Computed values

According to ωB97X-D3(BJ), gaseous Ti(OMe)4(NHMe2)⁻ (doublet, anion of: (dimethylamine)tetramethoxotitanium) has a q_Hirshfeld(Ti) of 0.42 e, an algebraically smallest sum of Hirshfeld atomic charges over one CH₃O ligand of -0.40 e, a max q_Hirshfeld(OMe ligand) of -0.37 e, a total Hirshfeld charge on the dimethylamine ligand of 0.09 e, a Hirshfeld spin population ρ_spin(Ti) of 0.89 and a lowest sum of Hirshfeld atomic spin populations over one methoxido ligand of 0.01.